Simulation summary

ScSb2S4Br in C2/m; r2SCAN; mean electronic dielectric constant ε_∞ 8.243; long-wavelength refractive index n_∞ averaged over polarisation directions 2.871